First-principles data

Crystal	Case	Theory	Remark	Result
hydroxylated α-cristobalite SiO2(101) with 4.9 single silanols per nm²	reaction O-H* + Mo(NtBu)2(NMe2)2 → O-Mo(NtBu)2(NMe2)* + HNMe2 (first ligand exchange), 1.63 nm² supercell	rev-vdW-DF2//r2SCAN+rVV10	not checked against measurements	adsorption energy before reaction (negative if bound) -1.13 eV; reaction energy (from the separated reactants to the separated products) -1.08 eV; reaction energy (from the separated reactants to the separated products, at the best site found) -1.23 eV; reaction energy (from the separated reactants to the adsorbed products, before desorption) -1.47 eV; desorption energy of the gaseous product 0.39 eV
2×1-reconstructed Si(001), otherwise H-terminated	reaction Ge2H6(g) → Ge2H5* + H* (dissociative adsorption) at the two atoms of one dimer (bare Ge and bare Ge), 2.36 nm² supercell	HSE06-D3(BJ)//r2SCAN+rVV10	not checked against measurements	adsorption energy before reaction (negative if bound) -0.72 eV; reaction energy (from the separated reactants to the product) -2.31 eV
otherwise H-covered Si(001)-2×1	reaction PH2C(CH3)3(g) → PHC(CH3)3* + H* (dissociative adsorption) at the two atoms of one dimer (bare Si and bare Si), 2.36 nm² cell	HSE06-D3(BJ)//r2SCAN+rVV10	not checked against measurements	adsorption energy before reaction (negative if bound) -1.83 eV; reaction energy (from the separated reactants to the product) -2.73 eV
otherwise hydrogen-covered germanium (110) surface	reaction SiH2Cl2(g) → SiHCl2* + H* (dissociative adsorption) at two bonded surface atoms (bare Ge and bare Ge), 1.36 nm² supercell	HSE06-D3(BJ)//r2SCAN+rVV10	not checked against measurements	adsorption energy before reaction (negative if bound) -0.55 eV; reaction energy (from the separated reactants to the product) -1.92 eV